Compound	Symmetry	System	Theory	Result
Cs2KMoBrF5	I4mm	-3% biaxial strain in the (001) plane	GGA-PBEsol	average volume per atom 23.6 Å^3/atom
BaSrSnO4	Cmcm	-	SevenNet-0 (machine-learned potential)	heat of formation -2.39 eV/atom